First-principles data

When HCOOH(ads) → CHOH(ads) + O(ads) on acetylacetonate-covered Ir(111) (3.1 ligands/nm²) (1.61 nm² cell, acac: acetylacetonate) is calculated with harmonic transition-state theory on optB88-vdW//rev-vdW-DF2 (remark: the same calculation in rev-vdW-DF2 missed its lab check on clean surfaces' barriers; the layer rearranges into a lower form than its reference; the layer has a lower arrangement that the search missed; counts from the reactant's rearranged layer; the top may be too high, as its layer is in a higher form than the reactant's; the search may have missed a lower arrangement of the layer), the log₁₀ of the forward rate constant k<sub>f</sub> (s⁻¹) at 200 °C is -8.7, the log₁₀ of the forward rate constant k<sub>f</sub> (s⁻¹) at 300 °C is -5.4, the log₁₀ of the forward rate constant k<sub>f</sub> (s⁻¹) at 400 °C is -3.0 and the log10 of the reverse reaction rate per site in s⁻¹ at unit coverages and 300 °C is 6.9.